Simulation summary

- Ga5In3Se6S2 (P3m1), neutral S on the In site (S_{In}) (site 1 of 3), calculated in a cell of 48 atoms: r2SCAN+D3(BJ) average outward relaxation of the first-neighbor shell around the defect -0.044 angstrom, maximum host-atom displacement 0.924 angstrom
- SnCrO4 (I-4m2), neutral Sn vacancy (V_{Sn}), calculated in a cell of 30 atoms: PBEsol average outward relaxation of the first-neighbor shell around the defect 0.174 angstrom, maximum host-atom displacement 0.485 angstrom
- Pt2FeTi (P4/mmm), neutral Pt vacancy (V_{Pt}), calculated in a cell of 32 atoms: r2SCAN (remark: doubtful) average outward relaxation of the first-neighbor shell around the defect -0.038 angstrom, maximum host-atom displacement 0.081 angstrom
- SnTi3N (Cmcm), neutral Sn vacancy (V_{Sn}), calculated in a cell of 30 atoms: r2SCAN average outward relaxation of the first-neighbor shell around the defect -0.037 angstrom, maximum host-atom displacement 0.171 angstrom
- InScYN3 (Imm2), neutral Sc on the Y site (Sc_{Y}), calculated in a cell of 30 atoms: PBEsol average outward relaxation of the first-neighbor shell around the defect -0.075 angstrom, maximum host-atom displacement 0.082 angstrom
- W3MoS8 (P-6m2), neutral W-on-Mo antisite, 48-atom cell: r2SCAN+D3(BJ) average outward relaxation of the first-neighbor shell around the defect -0.001 angstrom, maximum host-atom displacement 0.006 angstrom
- In3N2P (R3), neutral P vacancy (site 1 of 2), 24-atom cell: r2SCAN average outward relaxation of the first-neighbor shell around the defect -0.263 angstrom, maximum host-atom displacement 0.326 angstrom
- NiRh2MgN (P4/mmm), neutral Ni vacancy (V_{Ni}), calculated in a cell of 30 atoms: r2SCAN average outward relaxation of the first-neighbor shell around the defect 0.011 angstrom, maximum host-atom displacement 0.035 angstrom
- MgAg2TiSe4 (I-4), neutral Ag-on-Ti antisite, 32-atom cell: r2SCAN average outward relaxation of the first-neighbor shell around the defect 0.136 angstrom, maximum host-atom displacement 0.157 angstrom
- HgPd5P (P4/mmm), neutral Hg vacancy (V_{Hg}), calculated in a cell of 28 atoms: r2SCAN average outward relaxation of the first-neighbor shell around the defect -0.042 angstrom, maximum host-atom displacement 0.113 angstrom
- SnIn2Ti5 (I4/mmm), neutral In on the Ti site (In_{Ti}) (next to 4 Sn and 8 Ti), calculated in a cell of 40 atoms: r2SCAN average outward relaxation of the first-neighbor shell around the defect 0.038 angstrom, maximum host-atom displacement 0.064 angstrom
- BiWSc2O8 (Cmmm), neutral Sc vacancy (V_{Sc}), calculated in a cell of 24 atoms: r2SCAN average outward relaxation of the first-neighbor shell around the defect 0.158 angstrom, maximum host-atom displacement 0.295 angstrom
- SmBi2O4Br (P4/mmm), neutral Br-on-Bi antisite, 32-atom cell: PBEsol average outward relaxation of the first-neighbor shell around the defect 0.037 angstrom, maximum host-atom displacement 0.083 angstrom
- AlGa2AsSb2 (Pm), neutral Ga vacancy (V_{Ga}) (site 4 of 4), calculated in a cell of 24 atoms: r2SCAN average outward relaxation of the first-neighbor shell around the defect -0.198 angstrom, maximum host-atom displacement 0.281 angstrom
- Hg3CdS2Te2 (Amm2), neutral S on the Hg site (S_{Hg}) (site 2 of 2), calculated in a cell of 32 atoms: PBEsol average outward relaxation of the first-neighbor shell around the defect -0.031 angstrom, maximum host-atom displacement 0.924 angstrom
- ZnAg5Mg (P4/mmm), neutral Zn on the Ag site (Zn_{Ag}) (11-fold site), calculated in a cell of 28 atoms: r2SCAN average outward relaxation of the first-neighbor shell around the defect -0.024 angstrom, maximum host-atom displacement 0.071 angstrom
- MoVS3Se (Pmm2), neutral S vacancy (site 2 of 3), 24-atom cell: r2SCAN+D3(BJ) average outward relaxation of the first-neighbor shell around the defect 0.129 angstrom, maximum host-atom displacement 0.432 angstrom
- Mo3Ta5 (P4/mmm), neutral Mo vacancy (V_{Mo}) (site 1 of 2), calculated in a cell of 32 atoms: r2SCAN average outward relaxation of the first-neighbor shell around the defect -0.014 angstrom, maximum host-atom displacement 0.019 angstrom
- Se (P2_12_12_1), neutral vacancy (V_{Se}) (site 1 of 4), calculated in a cell of 32 atoms: r2SCAN+D3(BJ) average outward relaxation of the first-neighbor shell around the defect -0.890 angstrom, maximum host-atom displacement 1.732 angstrom
- Hf2NbAl (P4/mmm), neutral Hf vacancy, 32-atom cell: r2SCAN average outward relaxation of the first-neighbor shell around the defect -0.079 angstrom, maximum host-atom displacement 0.209 angstrom
- SnGe5 (Cm), neutral Sn-on-Ge antisite (site 10 of 10), 36-atom cell: r2SCAN average outward relaxation of the first-neighbor shell around the defect 0.131 angstrom, maximum host-atom displacement 0.149 angstrom
- LaLiC2O6 (C2/c), neutral Li on the La site (Li_{La}), calculated in a cell of 40 atoms: r2SCAN average outward relaxation of the first-neighbor shell around the defect 0.030 angstrom, maximum host-atom displacement 0.162 angstrom
- Al4Ga4PAs7 (R3), neutral As vacancy (V_{As}) (site 1 of 3), calculated in a cell of 32 atoms: r2SCAN average outward relaxation of the first-neighbor shell around the defect 0.002 angstrom, maximum host-atom displacement 1.055 angstrom
- Zn4Ag3MgBa2 (P-4m2), neutral Ag vacancy (V_{Ag}) (4-fold site), calculated in a cell of 30 atoms: r2SCAN average outward relaxation of the first-neighbor shell around the defect 0.104 angstrom, maximum host-atom displacement 0.266 angstrom
- Zr7C2N5 (P-1), neutral N on the C site (N_{C}), calculated in a cell of 28 atoms: r2SCAN average outward relaxation of the first-neighbor shell around the defect 0.014 angstrom, maximum host-atom displacement 0.026 angstrom
- HgSn3Pb2Te6 (P-1), neutral Te vacancy (V_{Te}) (next to 2 Hg, 1 Pb and 3 Sn), calculated in a cell of 36 atoms: r2SCAN average outward relaxation of the first-neighbor shell around the defect -0.446 angstrom, maximum host-atom displacement 3.135 angstrom
- Al4ZnO7 (C2/c), neutral Zn on the Al site (Zn_{Al}) (site 2 of 2), calculated in a cell of 48 atoms: HSE06 average outward relaxation of the first-neighbor shell around the defect 0.164 angstrom, maximum host-atom displacement 0.272 angstrom
- In3Hf5 (P6_3/mcm), neutral Hf vacancy (V_{Hf}) (8-fold site), calculated in a cell of 32 atoms: r2SCAN average outward relaxation of the first-neighbor shell around the defect -0.119 angstrom, maximum host-atom displacement 0.132 angstrom
- ScZr2InN (P4/mmm), neutral N vacancy, 30-atom cell: r2SCAN average outward relaxation of the first-neighbor shell around the defect -0.009 angstrom, maximum host-atom displacement 0.062 angstrom
- Ir2RuWO8 (Cmm2), neutral Ir vacancy (V_{Ir}) (site 2 of 2), calculated in a cell of 24 atoms: r2SCAN average outward relaxation of the first-neighbor shell around the defect 0.144 angstrom, maximum host-atom displacement 0.270 angstrom
- Ni3La4Sb8 (P-4m2), neutral Ni vacancy (V_{Ni}) (site 2 of 3), calculated in a cell of 30 atoms: r2SCAN average outward relaxation of the first-neighbor shell around the defect -0.061 angstrom, maximum host-atom displacement 0.066 angstrom
- ZrHf3C4 (P4/mmm), neutral Zr vacancy (V_{Zr}), calculated in a cell of 32 atoms: r2SCAN average outward relaxation of the first-neighbor shell around the defect 0.091 angstrom, maximum host-atom displacement 0.094 angstrom